DFT results

We ran r²SCAN+D3(BJ)-ATM on bismuth incorporated on the tin sublattice in AsAuSn (P3m1, no. 156) (1/9 substitution) and found that its density of states within about 0.4 eV of the Fermi energy is 0.461 states/eV per atom.
We ran vdW-DF on the (11-20) face of PdSnZr (P6_3/mmc, no. 194) (t_film = 9.3 Å) (remark: doubtful: it includes the strain energy of another functional's geometry) and found that its surface formation energy is 1.16 J m⁻².
We ran PBEsol on the (11-20) face of C4Si2TiW (P3m1, no. 156) (t_film = 4.7 Å) and found that its density of states within about 0.2 eV of the Fermi energy is 0.203 states/eV per atom.
We ran SevenNet-l3i5 (machine-learned potential) on BeHgTe5Zn3 (P1, no. 1) and found that its cell volume per atom is 29.5 Å^3/atom.
We ran BEEF-vdW on aluminum incorporated on the copper sublattice in Cu2SiTe4 (P-42m, no. 111) (1/8 substitution) and found that its density of states within about 0.4 eV of the Fermi energy is 0.598 states/eV per atom.
When the (001) face of MoSiTa (Pnma, no. 62) (t_film = 8.0 Å) is calculated with LDA, the theoretical VBM–CBM gap is 0.00 eV.
We ran r²SCAN+rVV10 on the (010) surface of K2VCl3F (Immm) (12.2 Å film) (remark: not the ground state; doubtful: it includes the strain energy of another functional's geometry) and found that its surface formation energy is 0.41 J m⁻².
When the neutral bismuth vacancy in Ag2BiK4Sb (Amm2, no. 38) (32-atom cell, μi = μi(pure element)) is calculated with r²SCAN+rVV10 (remark: doubtful), the E_f is 2.89 eV.